Simulation summary

We ran r²SCAN on the point defect $\mathrm{Te_{As}}$ in ordered In$_{0.25}$Al$_{0.75}$As in P-43m, No. 215 (chemically ordered alloy) and found that its net atomic charge of Te from Bader analysis, defect charge state +1 is -1.27 e. We ran r2SCAN+rVV10 on Te on As's site in Al4Sb3As in P-43m (an ordered alloy) and found that its net atomic charge of Te from Bader analysis, defect charge state +1 is -1.42 e. When the point defect $\mathrm{Te_{As}}$ in ordered Ga$_{0.875}$Al$_{0.125}$As in F-43m, No. 216 (ordered alloy, 16e site, CN = 4 (Ga), mean bond 2.46 Å) is calculated with r²SCAN, the net atomic charge of Te from Bader analysis, defect charge state +1 is -0.55 e.